With DFT (r2SCAN), we obtain for an O atom (bonded to 2 Ga and 1 Zn at 1.81 to 2.01 Å) in a-InGaZnO4 (low density, 5.24 g/cc) (pristine, quenched model 8) (remark: such values missed their lab check; a learned potential made the glass) a ¹⁷O QCC (C_Q) of 4.89 MHz and an asymmetry parameter of the nuclear quadrupole interaction of 0.59.